Computed values

Crystal & Theory & Remark & Result \\
\hline
glassy La$_{0.49}$Hf$_{0.31}$Al$_{0.2}$O$_{1.655}$ & r2SCAN+rVV10 & a learned potential made the glass & ρ 6.72 g/cc \\
glassy silicon calcium aluminum oxynitride (Ca/(Si+Ca+Al) = 0.24, Al/(Si+Ca+Al) = 0.11, N/(N+O) = 0.37) & r2SCAN+rVV10 & a learned potential made the glass & ρ 2.87 g/cc \\
glassy Hf$_{0.54}$Al$_{0.46}$O$_{1.77}$ & r2SCAN+rVV10 & a learned potential made the glass & ρ 6.998 g/cc; E-modulus 147.009 GPa; average cation CN 5.505; average bond length 1.991 angstrom; formation energy -3.500 eV/atom \\
non-crystalline Co$_{0.82}$Nb$_{0.18}$ & r2SCAN & a learned potential made the glass & ρ 8.90 g/cc \\